HfTiZr2N in Pmmm
functional: RPA@r2SCAN
energy relative to the composition-weighted average of Hf₂Zr₂N and Ti₂Zr₂N in their P4/mmm forms: -7.052 meV/atom